Q: What does DFT (LDA) give for GaAlSb2 (space group I-42d)?
A: The compression modulus is 57 GPa.

Q: What does DFT-HSE06 give for CsRb2Ir3S6 (space group Cm) (+2% biaxial strain in the (001) plane, other dimensions held)?
A: The theoretical direct band gap is 2.478 eV, the elastic strain energy is 11.54 meV per atom and the average in-plane stress (tensile positive) is 4.125 GPa.

Task: estimate the DFT-PBEsol result for LaPbSbO6 (space group P312) (+2% biaxial strain in the (11-20) plane, other dimensions held).
Answer: static dielectric constant 18.2

Task: estimate the PET-MAD-S 1.6+D3(BJ) (machine-learned potential) result for Mg2PH (space group R-3m).
Answer: volume per atom 20.1 A^3/atom

Task: estimate the DFT-HSE06 result for Rb2CdF2I2 (space group I4/mmm).
Answer: elastic Debye temperature θD 134.8 K

Q: What does DFT-HSE06 give for Ba2Te2SeS (space group P1) (-2.4% biaxial strain in the (001) plane)?
A: The length of lattice vector a is 5.065 angstrom, the cell length b is 5.522 angstrom, the c-axis length is 8.986 angstrom, the density ρ is 4.929 g/cc, the average nearest-neighbour interatomic distance is 2.772 angstrom and the shortest center-to-vertex distance in the Ba coordination polyhedron is 3.241 angstrom.

Q: What does DFT-PBEsol give for Zn2SSe (space group P3m1) (+1% biaxial strain in the (0001) plane, other dimensions held) (remark: without LO-TO splitting)?
A: The highest phonon wavenumber at q = 0 (without LO–TO splitting) is 295 cm-1.

Task: estimate the PET-OMAD-S (machine-learned potential) result for MgCaO2 (space group Pmmn).
Answer: VRH shear modulus G 90.69 GPa, Young's modulus (Voigt–Reuss–Hill average) 219.8 GPa, Voigt-Reuss-Hill Poisson ratio ν_VRH 0.212, longitudinal wave speed cL in a polycrystal 8.435 km s⁻¹, vt (polycrystal) 5.101 km s⁻¹ and elastic Debye temperature θD 744.2 K